DFT results

BaCuGa3 (#63)
functional: DFT-r2SCAN
minimum copper–gallium bond distance d_min: 2.56 angstrom
minimum barium–gallium bond distance d_min: 3.32 angstrom

(CH3NH3)2NaRuCl6 (C2/m)
functional: r2SCAN+rVV10
minimum nitrogen–hydrogen bond distance d_min: 1.02 angstrom
minimum carbon–hydrogen bond distance d_min: 1.08 angstrom
minimum hydrogen–chlorine bond distance d_min: 2.30 angstrom
minimum ruthenium–chlorine bond distance d_min: 2.37 angstrom
minimum sodium–chlorine bond distance d_min: 2.75 angstrom

PdAuTe3 (#11)
functional: r2SCAN+rVV10
minimum palladium–tellurium bond distance d_min: 2.68 angstrom
minimum gold–tellurium bond distance d_min: 2.70 angstrom

Cs4PtH6 (Im-3m)
functional: r2SCAN+rVV10
minimum platinum–hydrogen bond distance d_min: 1.65 angstrom
minimum cesium–hydrogen bond distance d_min: 3.17 angstrom

NaCu6InO8 (#200)
functional: DFT-r2SCAN
minimum copper–oxygen bond distance d_min: 1.95 angstrom
minimum indium–oxygen bond distance d_min: 2.30 angstrom
minimum sodium–oxygen bond distance d_min: 2.46 angstrom

K2Ag2US4 (#12)
functional: DFT-r2SCAN
minimum silver–sulfur bond distance d_min: 2.51 angstrom
minimum uranium–sulfur bond distance d_min: 2.76 angstrom
minimum potassium–sulfur bond distance d_min: 3.10 angstrom

La4Ru2Zn (#166)
functional: DFT-r2SCAN
minimum ruthenium–zinc bond distance d_min: 2.58 angstrom
minimum lanthanum–ruthenium bond distance d_min: 2.96 angstrom

Hg2Tl6Se2S (#12)
functional: r2SCAN+rVV10
minimum thallium–sulfur bond distance d_min: 2.90 angstrom
minimum thallium–selenium bond distance d_min: 3.02 angstrom
minimum mercury–thallium bond distance d_min: 3.16 angstrom